DFT results

Within r²SCAN+rVV10, the reaction Mo(PhEt)* + H2 → MoH(PhEt·H)* on amorphous Si3N4 with 4.3 NH2 and 4.3 NH per nm², carrying the product of Mo(PhEt)2 → Mo(PhEt)* + PhEt (surface cell area 1.16 nm²) (remark: not checked against measurements; a higher saddle may lie on the way; a lower path may exist; its edge-sharing tetrahedra may be unusually reactive; one patch of a glass that a learned potential made; other bonds change too; the precursor's own reaction is doubtful; the reference surface relaxed to a lower form; the slab has a lower form) is found to have an apparent barrier (transition state vs. separated reactants) of 1.68 eV and a highest barrier measured from an on-path minimum of 2.08 eV. the reaction cyclo[C(CHCH)CHCHCHCHCH]* + O* → cyclo[C(CHC)CHCHCHCHCH]* + OH* on Ru(10-15) was studied in rev-vdW-DF2 (remark: not checked against measurements), where its energy change of the surface reaction, each species adsorbed on its own equals -0.10 eV. Within RPBE ΔSCF on r²SCAN+rVV10 geometries, a C atom (bonded to 2 H, N and C) of gaseous 2-dimethylaminoethanol (Hdmae) (free molecule) is found to have a C 1s CEBE (vs. vacuum, calibrated to one measured line) of 291.33 eV and a carbon 1s core-electron binding energy shift (ΔCEBE) from C bonded to 4 H in gaseous CH4 of 0.49 eV. gaseous WCl2Br2⁺ (doublet, cation of: dibromodichlorotungsten) was studied in ωB97X-D3(BJ), where its W(center)–Cl(ligand) distance equals 2.178 Å, its W(center)–Br(ligand) distance equals 2.313 Å, its ∠Br–W–Br equals 111 deg, its angle Br-W-Cl equals 107 deg and its ∠Cl–W–Cl equals 117 deg. the aqueous cleavage of the Zr-O bond of ZrF3-OZr(OH)3 (a cluster model of ZrO2) by HCl (3 further explicit waters, etchant at 1 mol/L, its parts already together, a path on which the metal first binds the new group) was studied in PBE0-D3(BJ)/SMD//B3LYP-D4 (remark: this method missed its lab check; includes the metal's uptake of water; the metal may hold too few waters; forms with a further bridge, which can be much lower, were left out), where its relative Gibbs energy of the pre-reactive complex (25 °C, separated reactants as zero) equals -78.2 kJ mol⁻¹, its G(TS1) − G(separated reactants) for Zr–Cl formation at 25 °C equals -56.0 kJ mol⁻¹, its ΔG(INT) relative to isolated reactants (bond unbroken, new metal-bound group other than H₂O, T = 25 °C) equals -101.8 kJ mol⁻¹, its Gibbs free energy of TS2 (Zr–O bond cleavage) relative to the separated reactants at 25 °C equals -50.5 kJ mol⁻¹ and its relative free energy of the product complex (PC) at 25 °C, with the sum of the isolated reactants set to zero equals -69.4 kJ mol⁻¹. Within harmonic transition-state theory on optB88-vdW//rev-vdW-DF2, the reaction MoCl5* + SiH3* → MoCl4* + SiH3Cl* on Si-terminated hexagonal MoSi2(10-11) (remark: the same calculation in rev-vdW-DF2 missed its lab check on barriers; the surface itself rearranges; close to its periodic image, so may depend on the cell's size; only an estimate, as no saddle converged) is found to have a 200 °C forward rate constant per site at unit coverages, log10(k/s⁻¹) of -0.8, a 300 °C forward rate constant per site at unit coverages, log10(k/s⁻¹) of 1.6, a 400 °C forward rate constant per site at unit coverages, log10(k/s⁻¹) of 3.3 and a 300 °C reverse rate constant per site at unit coverages, log10(k/s⁻¹) of 1.9. Within DD-r²SCAN, P substituting for N paired with a native N interstitial (P_N–N_i) in wurtzite gallium(III) nitride [P6_3mc] (lowest-energy configuration for each charge state) (remark: not checked against measurements) is found to have a (0/1+) level relative to the valence band maximum of 1.97 eV, a dε(+1/0)/dP, referenced to the VBM of 22 meV/GPa and a ∂(E_CBM − ε(+1/0))/∂P of 16 meV/GPa. the reaction Al(C2H5)3F* → Al(C2H5)2F* + C2H5* on Al-terminated Al3Ta(110) was studied in RPBE//rev-vdW-DF2 (remark: this method puts whole depositions too far uphill), where its energy change of the surface reaction, each species adsorbed on its own equals -0.26 eV.